Simulation summary

SG4 run on BaSrCdLaTe₄ (Imma, #74), Imma ordering, 100% unlike pairs (remark: doubtful: it includes the strain energy of another functional's geometry) finished: ΔE relative to the P2/m configuration = 9.183 meV atom⁻¹